compound; space group; system; functional; remark; WF [eV]
WGeAs; C2/m; (010) surface, 6.5 Å film; r²SCAN; -; 4.90
La3Co; No. 62; (001) slab, 16.2 Å film; vdW-DF2; -; 3.06
CoNi5; No. 123; (110) slab, 3.5 Å film; HSE12; doubtful: the run may have ended in a false, metastable or unconverged electronic or spin state; 4.26
ZrTa2Nb3; No. 123; (110) slab, 7.0 Å film; AM05; -; 4.04
PdAu4In; No. 12; (100) slab, 17.4 Å film; LDA; -; 5.00
AgMnSe2; P-3m1; (10-10) surface, 13.0 Å film; GGA-PBEsol; -; 5.15
Hf2Pt2GaBi; No. 122; (110) slab, 4.5 Å film; r2SCAN+D3(BJ)-ATM; -; 4.10
CaAgCuSi2; I-4m2; (100) surface, 4.1 Å film; HSE; -; 3.50
ZrPdSn; No. 62; (001) slab, 11.8 Å film; HSE12s; -; 4.73
AgIn8; No. 139; (101) slab, 8.2 Å film; BLYP; doubtful: the cells may differ in a second way, such as a distortion that only some of them made, so their differences needn't come from the stated change; 3.43
Pd2Te3; No. 166; (11-20) slab, 8.1 Å film; r²SCAN; -; 4.70
Mg5Rh4Pd; P4/mmm; (110) surface, 8.8 Å film; GGA-PBEsol; -; 4.30
TiRhGe; -; (11-20)-oriented film, about 9 Å thick (on the ordered crystal's own axes); HSE; -; 4.38
Mg3ZrCu4; No. 166; (10-10) slab, 5.1 Å film; GGA-PBEsol; doubtful: the cells may differ in a second way, such as a distortion that only some of them made, so their differences needn't come from the stated change; 3.54
ZrTiSn; No. 139; (001) slab, 7.8 Å film; GGA-PBEsol; -; 3.58
BaMg2AuSi; No. 107; (100) slab, 9.1 Å film; optB88-vdW; -; 3.42
Ba2Rh; P-3m1; (11-20) surface, 4.4 Å film; r²SCAN; -; 1.96
NiTeS; -; neutral V_{Ni} in a sheet, 36-atom cell; GAM; doubtful; 4.23
SrNiGa3; No. 107; (100) slab, 10.7 Å film; r2SCAN+rVV10; -; 3.81
Mg6InGa5; No. 12; (010) slab, 6.4 Å film; GGA-PBEsol; -; 3.90
NbW2Mo8; C2/m; (110) surface, 8.3 Å film; HSE; -; 4.11
ZrCoGe; Pnma; (001) surface, 14.3 Å film; r²SCAN; -; 3.40
La2In; No. 62; (010) slab, 11.1 Å film; r2SCAN+SOC; -; 3.08
Hf4C2SiGe; No. 187; (11-20) slab, 8.1 Å film; HSE; -; 3.35
Fe5B2; No. 65; (100) slab, 5.8 Å film; HSE; -; 4.07
MnFe2CoPt2; P4mm; (110) surface, 3.7 Å film; PBEsol+SOC; -; 4.86
Hf2PdAu3; No. 99; (110) slab, 9.9 Å film; HISS; -; 4.70
BaCo2B2; No. 139; (101) slab, 13.7 Å film; r2SCAN+rVV10; -; 3.89
Ba2Sr6Au; No. 225; (111) slab, 14.1 Å film; r2SCAN+SOC; -; 2.57
HfAu4Ga; -; (100)-oriented film, about 7 Å thick ({110} on the underlying tetragonal axes), with Pd for the outermost Au; HSE; -; 4.27
CaLaO4; No. 8; (010) slab, 8.0 Å film; LDA; -; 4.75
MgPd8; I4/mmm; (100) surface, 12.4 Å film; r²SCAN; -; 4.64